First-principles data

PBEsol predicts that Si substituting for Ge in orthorhombic MgGeN2 (Pna21) (1 in 8) has a substitution energy of -2.3 eV.
MACE-MPA-0 (machine-learned potential) gives Sn at the P position (Sn_P) in cubic Ag₃PSe₄ (P4̄3n) (site fraction 1/4) a substitution energy of -0.8 eV.
r2SCAN+rVV10+SOC gives Pb at the Pt position (Pb_Pt) in orthorhombic TiWCoPt (Pmmm) (site fraction 1/8) a substitution energy of 2.8 eV.
r2SCAN+rVV10 gives a (112̄0)-oriented trigonal Ca₂MgS₃ surface (P3̄m1) (d_slab = 9.7 Å) an electron affinity of 2.2 eV.
r2SCAN gives the (110) surface of V3GaC (Cmcm) (11.3 Å film) a density of states within about 0.2 eV of the Fermi level of 0.648 states/eV per atom.
PBEsol gives Sn at the Ti position (Sn_Ti) (site 1 of 2) in rhombohedral HfTi₂Cr₂N₅ (R3m) (site fraction 1/8) a substitution energy of 7.0 eV.
r2SCAN+rVV10 gives Ir at the Ni position (Ir_Ni) in L12 Ni₃Si (site fraction 1/24) a substitution energy of 0.4 eV.
LDA predicts that a (110)-oriented cubic MnRu₂As surface (Fm3̄m) (d_slab = 4.2 Å) has a density of states within about 0.2 eV of the Fermi level of 1.204 states/eV per atom, a spin polarisation near the Fermi level of 47.75 % and a largest spin moment on one atom of 3.115 μB.
r2SCAN gives a (112̄0)-oriented hexagonal PdAg surface (P6̄m2) (d_slab = 8.4 Å) a surface energy of 1.5 J/m².
r2SCAN predicts that a (100)-oriented tetragonal Sr₄Sb₂O surface (I4mm) (d_slab = 9.9 Å) has a surface energy of 0.8 J/m².
PET-OMat-S (machine-learned potential) predicts that a (101̄1)-oriented rhombohedral Ti₂V₂W₃ surface (R3̄m) (d_slab = 11.2 Å) has a surface energy of 2.5 J/m².
BLYP predicts that a neutral interstitial O atom (Oᵢ) in tetragonal ZrRu₂Sn (P4/mmm) (periodic cell with 32 atoms) has a computed gap between filled and empty levels of 0.000 eV.